First-principles data

[r²SCAN] Cu6SeS5 in Cm, no. 8, -0.8% biaxial strain parallel to (010): density of states within about 0.4 eV of the Fermi level = 0.340 states/eV per atom, energy relative to the unstrained cell = 1.176 meV/atom, mean in-plane stress, positive in tension = -1.118 GPa
[r2SCAN+rVV10] CuAsTe in Pnma: density of states within about 0.4 eV of the Fermi level = 0.197 states/eV per atom
[GGA-PBEsol] CoNb3S6 in P6322, no. 182, +3% biaxial strain parallel to (0001): density of states within about 0.4 eV of the Fermi level = 0.527 states/eV per atom, energy relative to the unstrained cell = 21.99 meV/atom, mean in-plane stress, positive in tension = 7.217 GPa
[GGA-PBE] In2Ga in Fmmm, no. 69, chemically ordered, Fmm2: density of states within about 0.4 eV of the Fermi level = 0.426 states/eV per atom
[SCAN] W2TiVO8 in Pmmm, no. 47, +1.5% biaxial strain parallel to (001) (remark: doubtful): density of states within about 0.4 eV of the Fermi level = 0.622 states/eV per atom
[GGA-PBEsol] PtInSn in P4/mmm: density of states within about 0.4 eV of the Fermi level = 0.338 states/eV per atom, energy relative to the Pmmn order = 7.639 meV/atom
[LDA] LiZnGa2 in P2/m, on the lattice of LiCdGa2: density of states within about 0.4 eV of the Fermi level = 0.362 states/eV per atom
[r²SCAN] TaO2 in Pa-3, no. 205, same cell size and shape as RuO2: density of states within about 0.4 eV of the Fermi level = 0.558 states/eV per atom